Computed values

AgInTe2 in I-42d
functional: a fit to the RPA's screening (on r²SCAN's bands)
screening wavenumber: 1.13 Å⁻¹

CoRhGe₂ in Pmn2₁, #31, (101) facet
functional: RPBE
remark: on the first side of (101), nearest to Co
DFT-RPBE H₂ dissociation barrier relative to the adsorbed molecule: 0.05 eV
E_ads(dissociated H₂, adjacent fragments, RPBE): -0.13 eV

HfSnN₂ in R3̄m, #166
functional: r2SCAN meta-GGA
density: 9.64 g cm⁻³
E_hull (compound itself excluded from the hull): 411 meV/atom
crystal binding energy relative to isolated atoms: 5.48 eV/atom

TiAl₂Ge in I4/mmm, #139
functional: r2SCAN meta-GGA
formation energy from the elements: -0.32 eV/atom